We ran PBEsol ΔSCF on r²SCAN+rVV10 geometries on an O atom (in CH2O2; bonded to C, and to Si of the surface) of reacted HCOOH (turned into C2H5O2 (with CH3 from the slab, on Si)) on a-SiO₂ with CH₃ bonded to surface Si at 4.1 groups/nm² (areal coverage of 0.69 per square nanometer) (remark: its lab check passed, but had no case like this; one small patch, and a learned potential made the glass; other products may be lower) and found that its binding energy Eb of the oxygen 1s level with respect to the vacuum level of the surface without adsorbates (calibrated to one measured line) is 537.44 eV and its O 1s BE shift from the substrate signal is 0.13 eV.